First-principles data

## PtS [P4$_{2}$/m]
WC results
computed band-gap energy: 0.16 eV
observed: PtS (P42/mmc): band gap = 0.64 eV (thermal gap)

## Cd$_{3}$HgSn$_{2}$Si$_{2}$P$_{8}$ [C2]
SG4 results
ΔH$_{mix}$ relative to Hg$_{2}$SnSiP$_{4}$ (Ama2) and Cd$_{2}$SnSiP$_{4}$ (Ama2): 0.322 meV atom⁻¹

## CaAl$_{2}$Se$_{4}$(100) [I422], 11.2-Å-thick slab
HISS results
computed lowest direct bandgap: 4.085 eV

## delafossite CuInO2 [R-3m], Br substituting for O, 1 in 14
HSE06 results
remark: doubtful: it includes the strain energy of another functional's geometry
substitutional energy: 4.18 eV

## Co$_{2}$Pt(110) [I4/mmm], 7.4-Å-thick slab
HISS results
remark: doubtful: it includes the strain energy of another functional's geometry
surface energy γ: 1.45 J/m2

## alpha-NaAlH$_{4}$(101), 4.5-Å-thick slab
HISS results
remark: doubtful: it includes the strain energy of another functional's geometry
surface energy γ: 0.16 J/m2

## Fe$_{5}$B$_{2}$(100) [Cmmm], 5.8-Å-thick slab
SevenNet-0 (machine-learned potential) results
surface energy γ: 2.37 J/m2

## Cs$_{2}$Y$_{2}$S$_{3}$Te(11$\bar{2}$0) [P3m1], 6.2-Å-thick slab
HISS+SOC results
computed lowest direct bandgap: 2.551 eV

## Sn$_{2}$O$_{3}$ [R$\bar{3}$]
SOGGA results
hole eff. mass (directional harmonic avg.): 0.684 m_e

## NpO2 [Fm-3m], (110) surface, 5.6 Å film
PBEsol results
remark: doubtful
work function Φ: 2.87 eV

## MgCu4Zn3 [P4/mmm], In substituting for Zn (site 3 of 3), 1 in 12
r2SCAN results
electronic density of states near the Fermi level (within about 0.4 eV): 0.248 states/eV per atom

## LiO [P$\bar{6}$m2], V$_{O}$ (q = 0) defect, O-rich limit, 48-atom supercell
r2SCAN results
remark: doubtful: the cell, or its vacuum, may be too small for this result
defect formation energy: 0.22 eV

## HfZrSSe$_{3}$ [Cm]
HSE06@PBE results
computed band-gap energy: 1.27 eV

## Ru$_{4}$FeAl$_{5}$(110) [P4/mmm], 8.4-Å-thick slab
r2SCAN results
electronic density of states near the Fermi level (within about 0.2 eV): 0.631 states/eV per atom
spin polarisation near the Fermi level: -21.63 %
largest atomic spin magnetic moment: 2.950 Bohr magnetons

## Ti5Cr [Cmmm], (100) surface, 6.7 Å film
r2SCAN results
surface energy γ: 2.17 J/m2

## Ba$_{4}$LaSn$_{3}$O$_{12}$ [Im$\bar{3}$m], V$_{Ba}$ (q = 0) defect, 40 atoms per supercell
r2SCAN results
electronic density of states near the Fermi level (within about 0.4 eV): 0.716 states/eV per atom